First-principles data

| crystal | case | method | remark | Fermi level, counted upwards from the conduction band minimum, at which the ion takes two electrons and parts into a neutral O vacancy and a distant ion (charge +1) [eV] |
|---|---|---|---|---|
| fluorine-on-oxygen substitutional defect in InGaZnO<sub>4</sub> (amorphous) | O site, originally CN = 3 with r(O–Ga) = 1.89, 1.89 Å and r(O–In) = 2.20 Å | DFT-HSE06 | a learned potential made the glass; not checked against measurements; one site in one model; includes a lasting rearrangement of the glass | 0.76 |